SCAN+rVV10 gives a (100)-oriented surface of monoclinic CsTaSBr$_{4}$ (C2) (film thickness 5.6 Å) a computed lowest direct band-gap energy E$_{dir}$ of 2.562 eV. BEEF-vdW predicts that hexagonal Ti$_{4}$SiC$_{2}$Sb (P$\bar{6}$m2) has a density of states within about 0.4 eV of the Fermi energy of 0.550 states/eV per atom. HSE06 gives orthorhombic Ba$_{3}$In$_{2}$Sn$_{3}$ (Cmcm) an E$_{f}$ of -0.64 eV atom⁻¹. r2SCAN predicts that orthorhombic BiGaO$_{3}$ (Pnma) has a volume of 11.7 Å³/atom. PBEsol gives monoclinic RaCuB$_{2}$O$_{5}$ (C2) a bulk elastic modulus of 58 GPa. r2SCAN gives a $\mathrm{Sb_{Ge}}$ center (site 3 of 3) in hexagonal ScMn$_{6}$Ge$_{6}$ (P6/mmm) (substituted fraction x = 1/18) a unit cell dimension a of 5.121 Å, a c-axis length of 8.155 Å, a mean distance between the dopant and its 8 nearest neighbours of 2.724 Å and a volume change per atom of 1.043 %. r2SCAN gives triclinic Rh$_{8}$PbGe$_{5}$Si$_{2}$ (P1) (middle pair) a density of states within about 0.4 eV of the Fermi energy of 0.412 states/eV per atom. PBE0 gives a $\mathrm{V_{Ag}}^{0}$ center in rhombohedral AgTaO$_{3}$ (R$\bar{3}$c) (periodic cell with 40 atoms) (remark: doubtful: the k-mesh, or the interpolation on it, may be too coarse) a computed largest energy gap near the Fermi level of 3.381 eV. PBEsol predicts that cubic ScAgCuIn (F$\bar{4}$3m) has a density of states within about 0.4 eV of the Fermi energy of 0.386 states/eV per atom. PBEsol predicts that a $\mathrm{S_{O}}$ center (next to 1 Ca, 1 Te and 1 Zr) in orthorhombic CaZr$_{2}$TeO$_{8}$ (Cmmm) (substituted fraction x = 1/16) has a substitution energy E$_{sub}$ of 3.53 eV. r2SCAN gives a (11$\bar{2}$0)-oriented surface of trigonal NaMgCuF$_{6}$ (P312) (film thickness 10.3 Å) (remark: doubtful: the run may have ended in a false, metastable or unconverged electronic or spin state) a surface formation energy of 0.83 J m-2. r2SCAN+rVV10 predicts that ZrMo2Se6 (P-31c) (remark: doubtful: it includes the strain energy of another functional's geometry) has an E$_{f}$ of -0.78 eV atom⁻¹.